| formula | symmetry | functional | remark | mixing energy relative to InAl3Sb4 and InGa3Sb4 in the I-42m structure [meV/atom] |
|---|---|---|---|---|
| InAl2GaSb4 | I-4 | rSCAN | doubtful: it includes the strain energy of another functional's geometry | 2.448 |